Calculated properties

When GaSiAsSe (space group P-6m2) is calculated with r²SCAN+D4, the density ρ is 4.39 g/cm³ and the energy relative to competing phases is 28 meV/atom.

We ran r²SCAN+rVV10 on Sc3TiRh4AsTe3 (space group Pm) and found that its density ρ is 8.14 g/cm³, its energy relative to competing phases is 205 meV/atom, its cohesive energy (E_coh) is 5.21 eV per atom and its electronic density of states at the Fermi level N(E_F) is 0.06 per eV per atom.